Simulation summary

At the HSE06 on r2SCAN geometries level, an O atom (bonded to 1 In and 3 Zn; 2.73 Å from the defect) at an O vacancy with one H 4.2 Å away (charge -1; as H on metal; the missing O was bonded to 1 Ga and 3 Zn; the metals nearest to the vacant site are Zn at 1.4 Å, Zn at 1.4 Å, Zn at 1.6 Å, Zn at 3.4 Å and Zn at 3.4 Å) in amorphous In-Ga-Zn oxide (In:Ga:Zn = 1:3:6) (remark: such values missed their lab check; a learned potential made the glass; metals trap two of the electrons, and in HSE06 such forms are almost never as stable as charge +1) shows a NQCC C_Q for ¹⁷O of 2.41 MHz.
At the GGA-PBEsol level, the band of the symmetric C-H stretch of CH3 bonded to N (2 modes per cell) at the reacting site before the step O-H* + O-SiMe2(NMe2)* → (O)2SiMe2* + HNMe2 (earlier: SiMe2(NMe2)2 binds at O-H and loses NMe2 as HNMe2) on amorphous InGaZnO4 with 6.9 OH per nm² (1.2 nm² cell) (remark: one small patch, and a learned potential made the glass) shows a mean bond length ⟨r⟩ of the stretching bonds of 1.108 angstrom.
According to r2SCAN+rVV10, the etch step (*Si)2(*SiI)SiI + HF(g) → (*Si)2(*SiI)SiF + HI(g) (HF replacing I) on I-Si(100) surface (2×1, 1 I on each dimer atom) (simulation cell of 1.18 nm²) (remark: includes the strain of a crowded layer; its k-points omit Γ, so the gap may be too wide) has a vacuum-aligned lowest unoccupied level of the product slab, free of gaseous products of -4.20 eV.
At the HSE06 on r2SCAN+rVV10 geometries level, anion-site As-doped (2.08%) layered hexagonal GaN, constrained flat (Ga₄₈N₄₇As supercell, zero stress) (remark: not checked against measurements) shows a total energy relative to the wurtzite structure of 491.1 meV per formula unit.
At the r²SCAN level, a Ga atom (bonded to 4 O; 3.79 Å from the defect) at an O vacancy (charge 0; the missing O was bonded to 3 Ga; nearest metals Ga at 1.5 Å, Ga at 1.9 Å, Ga at 2.2 Å, Ga at 3.1 Å and Zn at 3.4 Å) in gallium zinc oxide (amorphous, 2 Ga per 1 Zn) (remark: not checked against measurements; a learned potential made the glass; includes a lasting rearrangement of the glass; with the core hole its sign may differ) shows an initial-state Ga 1s core-level shift (CLS) from the mean Ga binding energy in the defect-free film of 0.35 eV and a change in the atom's initial-state Ga 1s binding energy on introducing the defect of -0.26 eV.
According to rev-vdW-DF2, AlH(CH₃)₂* → Al(CH₃)₂* + H* on RuAl(100), Al-terminated, 11.2 CO nm⁻² precoverage (in-plane cell area 1.07 nm²) (remark: this method missed its lab check on clean surfaces' barriers; an adsorbed state may be short-lived; the surface itself rearranges; the layer rearranges into a higher form than its reference, and a lower one may exist) has an activation energy from the adsorbed reactant of 1.42 eV.
At the r2SCAN+rVV10 on rev-vdW-DF2 geometries level, an ordered monolayer of the carboxylic acid C8H8O2 (R-COOH → RCOO* + H*, R = benzyl, H* on a surface anion) on unfunctionalized GaN(10-10) (grafting density 4.06 molecules/nm², 2 per simulation cell) (remark: not checked against measurements) shows an energy of reaction per attached molecule starting from the unfunctionalised substrate and the gas (negative if downhill) of -3.80 eV.
According to HSE, a Be substitutional next to a Be substitutional in cubic diamond (C) (charge +1, spin 1/2, about Cs symmetry, nucleus: C with 4 C at 1.54 Å, 2.45 Å from the atom with the most spin, mean of 2 alike) has an isotropic ¹³C hyperfine coupling constant of 14.2 MHz, a dipolar ¹³C hyperfine coupling constant T (A∥ = a_iso + 2T) of 4.48 MHz, a site spin magnetisation (Voronoi-cell integration) of 0.030 electrons, a PAW-sphere s spin population of the atom of 0.003 electrons and a local p-channel spin population (PAW-sphere projection) of 0.021 electrons.
At the r2SCAN+rVV10//rev-vdW-DF2 level, BH₂ adsorbed on the Ir(211) surface precovered with 14.6 × 10^14 F atoms/cm² (in-plane cell area 1.09 nm²) (remark: the same calculation in rev-vdW-DF2 missed its lab check on clean surfaces; the layer rearranges into a higher form than its reference, and a lower one may exist; the layer has a lower arrangement that the search missed) shows an E_f (vs. BH₃(g), H₂(g)) of -2.36 eV.
According to rev-vdW-DF2, N(CH₃)₂ adsorbate on NiAl(100), Al-terminated has a net charge of the adsorbed species by Bader analysis of -0.92 e, a ΔΦ upon adsorption (1 adsorbate per 1.0 nm²) of -0.61 eV and a highest harmonic vibrational frequency of the adsorbate of 2957 cm⁻¹.
At the r2SCAN with HSE06 band edges + a hydrogenic model with r2SCAN's band mass level, Er on Mg's site in MgZnO2 (Pmc21) (an ordered alloy, with chemical potentials relative to the elements of 0 eV for Er and 0 eV for Mg) (remark: the guest's 4f shell is frozen; not checked against measurements) shows a formation energy at the VBM for charge state 0 of -0.45 eV.
According to r2SCAN molecular dynamics, the recoil ejection of HCl from the surface of monoclinic HfO₂(-111), bare before 10.7 nm⁻² of HCl was added (one trajectory at 0 K in a 1.31 nm² cell, HCl (no covalent bonds to the surface, Cl 2.95 Å under the highest atom) recoiling as a whole along the outward normal with 0.4301 eV) (remark: may be off, as the trajectory didn't conserve energy well) has a magnetization integrated over the atomic spheres of the HCl at 292.3 fs of 0.00 μ_B, a magnetization integrated over the atomic spheres of the HCl at 347.8 fs of 0.00 μ_B and a magnetization integrated over the atomic spheres of the HCl at 406.3 fs of 0.00 μ_B.